Calculated properties

Calculations on TaB₂(10-12) on CdSnP₂(101) with r2SCAN+rVV10 (remark: this method failed a lab check: work of separation) yield a W_sep of 2.44 J m⁻².
With r2SCAN+rVV10, we obtain for P63/mmc V2AlC(0001) on Im-3m Fe(110) a W_sep of 5.41 J m⁻², a shortest nearest-neighbor distance across the interface of 2.34 angstrom and a contact potential across the interface of -0.04 eV.
With r2SCAN with HSE06 band edges, we obtain for crystalline Ta₃ZrN₄ deposited on amorphous HfSiO₄, interfacial oxygen 2 nm⁻² (remark: a learned potential made the glass; doubtful) a p-type SBH of 2.992 eV.
With r2SCAN with HSE06 band edges, we obtain for ZrSi2 on H-terminated diamond(110) (remark: this method failed its lab check) an n-type SBH of 4.23 eV and a p-type SBH of 1.07 eV.